Calculated properties

rhombohedral BiSbSeTe2 (space group R3m) (+0.75% biaxial strain in the (0001) plane) was studied in PBE+D3(BJ) (remark: doubtful: the gap is so narrow that the bands may be crossed or inverted), where its calculated band gap equals 0.12 eV.

Within r2SCAN meta-GGA, InGa3Al2N6 (space group Cm) (+1% uniaxial strain along [010]) is found to have a mean electron mass of 0.21 electron masses.

Within DFT (PBEsol), trigonal Sn3STe2 (space group P-3m1) (-2% uniaxial strain along [0001]) is found to have a volume of 28.2 Å³ per atom.

Within DFT-LDA, Ti3NiSi4 (space group Pm) is found to have a volume of 13.5 Å³ per atom.